Simulation summary

a collision-limit estimate on PBE0-D3(BJ) gives the gas-phase reaction B(NHtBu)3 → B(NHtBu)2 + NHtBu (remark: not checked against measurements) a common logarithm of an upper bound on the high-pressure-limit rate constant in s⁻¹ at 200 °C of -28.5, a common logarithm of an upper bound on the high-pressure-limit rate constant in s⁻¹ at 300 °C of -19.7 and a common logarithm of an upper bound on the high-pressure-limit rate constant in s⁻¹ at 400 °C of -13.6.
a collision-limit estimate on ωB97M(2)//PBE0-D3(BJ) gives the gas-phase reaction PCl2I → PCl2 + I (remark: not checked against measurements) a common logarithm of an upper bound on the high-pressure-limit rate constant in s⁻¹ at 200 °C of -4.4, a common logarithm of an upper bound on the high-pressure-limit rate constant in s⁻¹ at 300 °C of -0.8 and a common logarithm of an upper bound on the high-pressure-limit rate constant in s⁻¹ at 400 °C of 1.7.
a collision-limit estimate on PBE0-D3(BJ) gives the gas-phase reaction MgPhCl → MgCl + Ph (remark: not checked against measurements) a common logarithm of an upper bound on the high-pressure-limit rate constant in s⁻¹ at 200 °C of -13.3, a common logarithm of an upper bound on the high-pressure-limit rate constant in s⁻¹ at 300 °C of -7.8 and a common logarithm of an upper bound on the high-pressure-limit rate constant in s⁻¹ at 400 °C of -4.0.
a collision-limit estimate on ωB97M(2)//PBE0-D3(BJ) gives the gas-phase reaction SF6 → SF5 + F (remark: not checked against measurements) a common logarithm of an upper bound on the high-pressure-limit rate constant in s⁻¹ at 200 °C of -28.0, a common logarithm of an upper bound on the high-pressure-limit rate constant in s⁻¹ at 300 °C of -19.8 and a common logarithm of an upper bound on the high-pressure-limit rate constant in s⁻¹ at 400 °C of -14.0.